{"formula": "Ti2NbN3", "sg": "Pmmn", "xc": "LDA", "remark": "doubtful: it includes the strain energy of another functional's geometry", "energy relative to the ordered Pmmm structure [meV/atom]": -3.295}
{"formula": "titanium aluminide (TiAl)", "sg": "Pmmm, no. 47", "case": "P4/mmm order", "xc": "SCAN", "remark": "doubtful: it includes the strain energy of another functional's geometry", "energy relative to the ordered Pmmm structure [meV/atom]": -234.4}
{"formula": "PdPtFe2", "sg": "Cmcm, no. 63", "xc": "optB88-vdW", "remark": "doubtful: it includes the strain energy of another functional's geometry", "energy relative to the ordered Pmmm structure [meV/atom]": 0.830}